DFT results

Q: What does ωB97M-V/SMD//B3LYP-D4 give for the first intermediate in the aqueous cleavage of the Si-N bond of Si(OSiH3)3-NHSiH3 (a cluster model of silicon oxynitride) by F⁻ (3 further explicit waters, etchant at 1 mol/L, associative path; at this point: adduct)?
A: The Si(central)–N(leaving) Wiberg index is 0.72, the partial charge on the central Si from IAO population analysis is 1.81 e and the leaving-nitrogen IAO charge is -1.16 e.

Q: What does HSE06-D3(BJ)//r2SCAN+rVV10 give for Mo(CO)6 adsorbed on a full inhibitor layer of 1,2,4-triazole (bound by triazole + OH* → C2H2N3* + H2O; 2.7 per nm²), less one molecule per cell, on amorphous Al₂O₃ with 7.2 OH/nm² (1.11 nm² supercell) (remark: not checked against measurements; one patch of a glass that a learned potential made; the slab has a lower form)?
A: The molecular adsorption energy, E(surface + molecule) − E(surface) − E(molecule) is -0.67 eV.